Computed values

| Crystal | Case | Theory | Remark | Result |
|---|---|---|---|---|
| NH$_2$/NH-terminated β-Si$_3$N$_4$(0001) (6.0 NH$_2$ nm⁻², 6.0 NH nm⁻²) | reaction N-H* + Hf(OtBu)4 → N-Hf(OtBu)3* + tBuOH (first ligand exchange), 1.50 nm² cell | RPBE//r2SCAN+rVV10 | r2SCAN+rVV10 missed its lab check on barriers | activation barrier (from the adsorbed state) 2.16 eV; transition-state energy (relative to the separated reactants) 3.06 eV; reverse barrier (from the adsorbed products) 0.67 eV; overall barrier (largest rise from any state to a later one, desorption included) 3.06 eV |
| otherwise adsorbate-free Ge(001)-(2×1) | reaction SiH2Cl* → SiH2* + Cl* (decomposition of an adsorbed fragment; the group's Cl moves to a surface Ge atom that is three or more bonds from its site, and its Si atom bonds to a surface Ge atom that is two bonds from its site) at the two atoms of one dimer (Ge-SiH2Cl and Ge-Cl), 2.56 nm² cell | HSE06-D3(BJ)//r2SCAN+rVV10 | r2SCAN+rVV10 missed its lab check on barriers; a higher saddle may lie on the way; a state with two lone dangling bonds may have a lower, spin-polarized form; other bonds change too | activation barrier 1.53 eV; reverse barrier 0.92 eV |
| 2×1-reconstructed Si(001), otherwise H-terminated | reaction SiCl4(g) → SiCl3* + Cl* (dissociative adsorption; SiCl3 goes to the Ge atom and Cl to the Si atom) at neighbouring atoms of two dimers in one row (bare Si and bare Ge), 2.36 nm² cell | rev-vdW-DF2//r2SCAN+rVV10 | r2SCAN+rVV10 missed its lab check on barriers | activation barrier (from the adsorbed state) 0.17 eV; transition-state energy (relative to the separated reactants) -0.17 eV; reverse barrier 2.27 eV; overall barrier (largest rise from any state to a later one) 0.17 eV |
| OH-terminated a-SiO$_2$, 4.1 OH/nm² | etch step (*O)3SiF + HF(g) → (*O)2SiF2 + *OH (HF breaking the Si-O back bond, with a neighbouring group of the surface as the proton's relay), at a site where one Si atom starts bonded to F at 1.58, O at 1.60, O at 1.61, O at 1.63 Å, 1.45 nm² cell | ωB97M-V//r2SCAN+rVV10 | r2SCAN+rVV10 missed its lab check on barriers; one patch of a glass that a learned potential made; one site of one small amorphous model; the reference surface relaxed to a lower form; the surface is metastable, as it has a lower form | activation barrier (from the adsorbed state) 0.94 eV; transition-state energy (relative to the separated reactants) 0.40 eV; reverse barrier 1.74 eV |
| H-terminated Si(001)-(2×1) under −1.5% biaxial strain | reaction H* + H* → H2(g) (recombinative desorption; both atoms leave one Si atom) with both atoms from the first of two neighbouring top atoms that aren't dimerised (SiH-H and SiH-H), 2.29 nm² cell | RPBE//r2SCAN+rVV10 | r2SCAN+rVV10 missed its lab check on barriers; a higher saddle may lie on the way | activation barrier 1.83 eV; reverse barrier (from the adsorbed products) 0.52 eV |
| amorphous Ta$_2$O$_5$ film surface with an areal OH density of 4.7/nm² | reaction O-H* + Ru(EtCp)(dmpd) → O-Ru(dmpd)* + EtCpH (Ru(EtCp)(dmpd) = (2,4-dimethylpentadienyl)(ethylcyclopentadienyl)ruthenium), 1.27 nm² cell | rev-vdW-DF2//r2SCAN+rVV10 | r2SCAN+rVV10 missed its lab check on barriers; one patch of a glass that a learned potential made; the saddle may be that of another motion; the slab has a lower form | activation barrier (from the adsorbed state) 1.33 eV; transition-state energy (relative to the separated reactants) 0.11 eV |
| bare TiN(100) surface | reaction Mo(C6H6)2 → C12H11Mo* + H* (by C-H scission, on the surface's metal atoms) at a full inhibitor layer of acetylacetone (enol) (bound by Hacac → C5H7O2* + ½ H2; 3.4 per nm²), less one molecule per cell,, 1.78 nm² cell | optB88-vdW//r2SCAN+rVV10 | not checked against measurements; from a constrained structure, not a true saddle; its electronic state is in doubt | activation barrier (from the adsorbed state) 3.08 eV |
| AlN(0001), with NH2 on three in four of the top Al atoms and NH3 on the rest | reaction NH2* + butanal → N=C4H8* + H2O, 1.00 nm² cell | ωB97M-V//r2SCAN+rVV10 | r2SCAN+rVV10 missed its lab check on barriers; a higher saddle may lie on the way; a lower path may exist; a lower, reacted state exists; other bonds change too; the polar slab has an unscreened field | activation barrier (from the adsorbed state) 2.25 eV |
| clean Si(001)-2×1 | reaction Ga (adatom) + Si (top layer) → Ga (top layer) + Si (adatom) (an adatom's exchange into the top layer), 2.36 nm² cell | rev-vdW-DF2//r2SCAN+rVV10 | not checked against measurements; a bare dimer is flat rather than buckled in some state | activation barrier 1.38 eV; reverse barrier 0.70 eV |
| bare MgO(100) | etch step SF4(g) → F (on 1 Mg) + SF3 (on 2 Mg and 1 O) (SF4 breaking its S-F bond), 1.41 nm² cell | rev-vdW-DF2//r2SCAN+rVV10 | not checked against measurements; a barrierless path may exist; the path starts from an adduct; the saddle covers only a later part of the step | activation barrier (from the adsorbed state) 0.66 eV; transition-state energy (relative to the separated reactants) -0.63 eV |
| OH-terminated 4H-SiC(0001) (one OH per surface Si atom) | reaction OH* + aniline → NHPh* + H2O, 0.98 nm² cell | optB88-vdW//r2SCAN+rVV10 | r2SCAN+rVV10 missed its lab check on barriers; a higher saddle may lie on the way; an unconfirmed saddle; on the hexagonally stacked one of this polytype's two terraces | activation barrier (from the adsorbed state) 3.37 eV; transition-state energy (relative to the separated reactants) 2.63 eV |
| otherwise clean GaN(11-20) | reaction H2O(g) + CH3* → OH* + CH4(g) (exchange with a surface group; the molecule's H atom bonds to the surface group's C atom, and the rest of the molecule stays on the surface) at a surface Ga atom, a neighbouring N bears H, 1.14 nm² cell | r2SCAN+rVV10 | not checked against measurements; the saddle covers only part of the step | activation barrier (from the adsorbed state) 1.33 eV; transition-state energy (relative to the separated reactants) -0.33 eV; overall barrier (largest rise from any state to a later one, desorption included) 1.46 eV |
| bare Cu(111) surface | reaction RuCp2 → Ru(C5H5)* + C5H5* (dissociative adsorption), 0.88 nm² cell | rev-vdW-DF2//r2SCAN+rVV10 | r2SCAN+rVV10 missed its lab check on barriers; a higher saddle may lie on the way; the saddle covers only a later part of the step; the saddle covers only part of the step | activation barrier (from the adsorbed state) 1.40 eV; transition-state energy (relative to the separated reactants) 0.84 eV; reverse barrier (from an intermediate) 0.96 eV; overall barrier (largest rise from any state to a later one) 1.40 eV |
| monoclinic HfO$_2$($\bar{1}$11) ALD starting surface with 2.3 terminal hydroxyls and 2.3 bridging hydroxyls (OH) per nm² | reaction O-H* + O-HfCl3* → (O)2HfCl2* + HCl (later ligand exchange; following O-H* + HfCl4 → O-HfCl3* + HCl; the grafted Hf is bonded to two O and one OH of the surface), 1.31 nm² cell | HSE06-D3(BJ)//r2SCAN+rVV10 | r2SCAN+rVV10 missed its lab check on barriers | activation barrier 1.62 eV; reverse barrier (from the adsorbed products) 0.02 eV; overall barrier (largest rise from any state to a later one, desorption included) 2.14 eV |
| fluorinated α-phase Al$_2$O$_3$(0001) with 15.3 F per square nanometre | ligand transfer F* + SiHCl(CH3)2 → H* + SiFCl(CH3)2, which hands H to a top Al atom (originally bonded to 3 O and 3 F), 1.37 nm² cell | ωB97M-V//r2SCAN+rVV10 | r2SCAN+rVV10 missed its lab check on barriers | activation barrier (from the adsorbed state) 2.93 eV; transition-state energy (relative to the separated reactants) 2.61 eV; reverse barrier (from the adsorbed products) 2.27 eV; overall barrier (largest rise from any state to a later one, desorption included) 2.93 eV |